Simulation summary

one-shot HSE06 on r2SCAN+rVV10 orbitals and geometries predicts that a free-standing (110) film of 2 cation layers cut from tetragonal (P42/nmc) HfO2 (indexed on a 3.6 × 3.6 × 5.2 Å cell, bare, held to its symmetry) (remark: not checked against measurements; keeps its phase only while its symmetry is held) has a surface energy (mean of both faces) of 2.8 J/m² and an energy relative to the bulk monoclinic (P21/c) phase of 2438.0 meV per cation.